Computed values

rSCAN run on tetragonal Ni2SrSi2 (No. 139) (remark: doubtful: it includes the strain energy of another functional's geometry) finished: formation energy = -0.55 eV per atom
r²SCAN run on CaAl2Si2-type Cd2BaAs2, at p = 2 GPa (remark: without LO-TO splitting) finished: highest zone-center phonon = 171 cm⁻¹
rev-vdW-DF2 run on tetragonal RhFeBaP2 (No. 119) finished: density of states within about 0.4 eV of the Fermi level = 0.522 states/eV per atom
PET-MAD-S 1.6 (machine-learned potential) run on tetragonal InScY2N4 (No. 99), (001) plane strained biaxially by +1% finished: energy relative to the unstrained cell = 2.645 meV/atom, mean in-plane stress, positive in tension = 3.080 GPa
PBEsol run on orthorhombic Sn4SSe2Te (No. 65) finished: lowest optical phonon at the zone centre (negative if imaginary) = 28.22 cm⁻¹
r²SCAN run on Ge2Sn5Si (Cmm2) (remark: without LO-TO splitting) finished: highest zone-center phonon = 343 cm⁻¹
PET-MAD-S 1.6 (machine-learned potential) run on PtCuAgZn (P4mm) (remark: without LO-TO splitting) finished: highest zone-center phonon = 205 cm⁻¹
r²SCAN run on Ga5P3Sb2 (R3m), -0.8% uniaxial strain along [11-20] finished: calculated band gap = 0.00 eV
HSE06 run on wurtzite aluminum antimonide (No. 186) (remark: doubtful: it includes the strain energy of another functional's geometry) finished: formation energy = -0.28 eV per atom; vs experiment: AlSb (sphalerite, F-43m): formation enthalpy -12.44 kcal/mol (298 K, extrapolated from 800 K with constant ΔCp, solid-electrolyte emf)
r²SCAN run on rhombohedral AlZnAsS (No. 160), (10-10) plane strained biaxially by +1% finished: volume = 21.6 Å³ per atom
r2SCAN-L run on tetragonal Ag8Pd (No. 139) finished: volume = 17.4 Å³ per atom
AM05 run on BaPd2Al (P63/mmc) finished: volume = 23.2 Å³ per atom
PET-MAD-S 1.6 (machine-learned potential) run on LaGaSe2 (P21) finished: volume = 25.8 Å³ per atom
SG4 run on tetragonal Mo2CaSrO8 (No. 82) finished: hole mass (harmonic mean over directions) = 2.319 m_e, highest zone-centre vibration of the computed cell = 881.9 cm⁻¹
r²SCAN run on rhombohedral NiPdSi4 (No. 166) finished: volume = 14.5 Å³ per atom
HSE06 run on RbScTe2 (R-3m) finished: formation energy = -1.44 eV per atom